{"formula": "rhombohedral B31GeHP32", "sg": "R3m, No. 160", "case": "spin polarization neglected", "xc": "r²SCAN+rVV10", "volume per atom [Å³ per atom]": 11.7}
{"formula": "cubic Ru2SbSc", "sg": "Fm-3m, No. 225", "xc": "r²SCAN+rVV10", "volume per atom [Å³ per atom]": 15.8}
{"formula": "Ti2SnO6", "sg": "Fddd", "xc": "HSE06", "volume per atom [Å³ per atom]": 12.1}
{"formula": "TiGeVO6", "sg": "P42nm", "xc": "r²SCAN+U", "volume per atom [Å³ per atom]": 9.9}
{"formula": "Mg9W12(OH)2S24I4Cl12", "sg": "P3", "xc": "r2SCAN", "volume per atom [Å³ per atom]": 23.0}
{"formula": "orthorhombic GaN4TaZn2", "sg": "Pbca, No. 61", "xc": "r2SCAN", "volume per atom [Å³ per atom]": 12.4}
{"formula": "BaCaPd4Si4", "sg": "P4/mmm", "xc": "r2SCAN", "volume per atom [Å³ per atom]": 19.5}
{"formula": "rhombohedral F10K12SiTe3", "sg": "R-3m, No. 166", "xc": "HSE06", "volume per atom [Å³ per atom]": 23.5}
{"formula": "NaBaHfSbO6", "sg": "P21/m", "xc": "HSE06", "volume per atom [Å³ per atom]": 13.3}
{"formula": "ZrTiTc", "sg": "P3m1", "xc": "PBEsol", "volume per atom [Å³ per atom]": 16.9}
{"formula": "orthorhombic NbOSi", "sg": "Cmcm, No. 63", "xc": "r2SCAN", "volume per atom [Å³ per atom]": 12.6}
{"formula": "tetragonal Be7CdCu16Si7SnTe32", "sg": "P-42m, No. 111", "xc": "HSEsol", "volume per atom [Å³ per atom]": 25.1}